Calculated properties

According to PBE, the (11-20) face of SiGe (R3m) (13.9 Å film, hydrogen-capped) has an E_surf with the bulk solid and H2 molecules as reference states of 0.240 J/m2.

At the LAK level, the (111) face of Si (9.4 Å film, hydrogen-capped) (remark: doubtful: it includes the strain energy of another functional's geometry) shows an E_surf with the bulk solid and H2 molecules as reference states of 0.037 J/m2.

At the AM05 level, the (010) face of SiSn (Cm) (8.4 Å film, hydrogen-capped) (remark: doubtful: it includes the strain energy of another functional's geometry) shows an E_surf with the bulk solid and H2 molecules as reference states of 0.141 J/m2.

According to WC, the (10-11) face of lonsdaleite (C) (6.8 Å film, hydrogen-capped) (remark: doubtful: it includes the strain energy of another functional's geometry) has an E_surf with the bulk solid and H2 molecules as reference states of -0.936 J/m2.